Simulation summary

## elementary step cyclo[CH(SiCl)CHCHCHCH]_ads → Cp_ads + SiCl_ads at the silicon/titanium-terminated Ti5Si3(0001) surface
RPBE//rev-vdW-DF2 results
remark: the program warned about an electronic state; only an estimate, as no saddle converged
ETS − EIS, with the adsorbed reactant as initial state: 0.01 eV

## zirconium(IV) silicate [I41/amd], nitrogen–nitrogen defect pair (N_O–N_O), charge -1, spin 1/2, about C1 symmetry, nucleus: O with 1 Si at 1.63 Å and 2 Zr at 2.13 to 2.26 Å, 2.81 Å from the atom with the most spin
PBEsol on HSE06 geometries results
remark: this charge is never the stable one
isotropic hyperfine parameter a for ¹⁷O: -2.74 MHz
anisotropic part b of the ¹⁷O hyperfine interaction (A∥ = a_iso + 2b): -3.13 MHz
∫(ρ↑ − ρ↓) dV over the atom's Voronoi cell: 0.018 electrons

## ZrCl4 adsorbate on a clean TiO2(001) substrate (anatase phase), associative (non-dissociative) adsorption at 0.78 nm⁻²
r2SCAN+rVV10 results
remark: the real surface's reconstruction is left out; the surface is metastable, as it has a lower form; a bond of the surface opens
surface deformation energy: 2.63 eV
molecular deformation energy on adsorption: 2.98 eV
E_int between the deformed adsorbate and surface: -9.71 eV
nonlocal correlation contribution to the adsorption energy (dispersion): -0.52 eV
ΔZPE_ads: 0.04 eV
largest harmonic wavenumber of the adsorbed species: 419 1/cm

## monoclinic gallium sesquioxide, calcium–gallium defect pair (Ca_Ga–Ga_i), charge +1, spin 1/2, on the Ga site with 6 O at a mean 2.00 Å, about C1 symmetry, nucleus: O with 3 Ga at 1.82 to 1.84 Å, 1.82 Å from the atom with the most spin
HSE06 hybrid DFT results
remark: this charge is never the stable one
isotropic hyperfine parameter a for ¹⁷O: -83.2 MHz
anisotropic part b of the ¹⁷O hyperfine interaction (A∥ = a_iso + 2b): -7.95 MHz
CQ(¹⁷O): 6.16 MHz
EFG asymmetry (Vxx − Vyy)/Vzz: 0.02
∫(ρ↑ − ρ↓) dV over the atom's Voronoi cell: 0.056 electrons
net s-electron spin within the atom's projector augmented-wave sphere: 0.009 electrons

## bare Mo(110), band of the antisymmetric Mo-N stretch of NH bonded to two Mo and N (mixed with the skeletal bend at NH bonded to two Mo and N; Mo-N stretch of NH2 bonded to Mo and N; one mode per cell) at the reacting site after the step N2H4 → NHNH2* + H* (N2H4 dissociates at a bond to H), 1.1 nm² cell
r2SCAN+rVV10 results
remark: not checked against measurements; the product may have lower forms
IIR per cell (E ⊥ surface): 0.1 km/mol

## cobalt disilicide [Fm-3m], added Zn atom, kick-out configuration on an Co site
LAK + defect scattering theory results
remark: not checked against measurements; less reliable, as a host atom has left its site
dρ_0/dc (c → 0): 13.4 μΩ cm per at.%

## Si(100)-(2×1) with coadsorbed NH2 and H (one pair per dimer, all NH2 along one edge of the dimer row), band of the rock of CH3 bonded to Si (the highest in wavenumber of 3 such; 3 modes per cell) at the reacting site after the step N-H* + SiMe3(NMe2) → N-SiMe3* + HNMe2, computational cell 1.2 nm² in area
GGA-PBEsol results
remark: not checked against measurements; the product may have lower forms; rough, from few k-points
IIR per cell (in-plane, x + y): 340 km/mol

## hydroxylated monoclinic HfO2(-111) with terminal and bridging OH densities of 2.3 and 2.3 nm⁻² respectively, band of the torsion of OH bonded to Hf (mixed with the motion of the slab's own bonds; one mode per cell) at the reacting site before the step O-H* + MoOCl4 → O-MoOCl3* + HCl, computational cell 1.3 nm² in area
r2SCAN+rVV10 results
remark: other bonds also changed, which the equation doesn't show; less sure, as it couples to atoms that were held
weight of the assigned motion in the band: 63 %